Calculated properties

Crystal, Space group, Method, Bulk modulus [GPa]
Zr₆O₂N, P-31m, r2SCAN, 171